DFT results

Calculations on hexagonal SrScSi4N7 [P63mc, hexagonal] with r²SCAN yield a highest mode slope of 4.4 cm-1/GPa, a highest mode Gruneisen parameter of 0.82, a least Gruneisen parameter of modes from 50 cm-1 of -4.7 and a bulk modulus of 197 GPa.